Computed values

Formula  Case  Functional  Remark  Result
interstitial O near the interface of non-crystalline Al₂O₃ on β-Ga₂O₃(2̄01)  4.2 Å into the β-Ga2O3 from interface 1, bonded to 2 O at charge +2, bonded to 3 Ga at charge -2  HSE06  one site in one model; a metastable level; this method missed its lab check  (0/-1) defect level above E_V of β-Ga₂O₃ 3.49 eV; transition level below conduction band of β-Ga2O3 (0/-1) 0.70 eV; (0/-1) charge transition level above the VBM of amorphous Al₂O₃ 2.80 eV; trap depth below the conduction band of amorphous Al₂O₃, 0/-1 transition 2.64 eV
MoF₆ adsorbed on hydroxylated monoclinic HfO₂(001) with 7.6 × 10¹⁴ bridging OH per cm²  molecular adsorption, coverage 0.95 nm⁻²  r²SCAN+rVV10  not checked against measurements; at best metastable, as a reacted form is lower in r2SCAN+rVV10  electronic adsorption energy ΔE_ads, exothermic negative -1.66 eV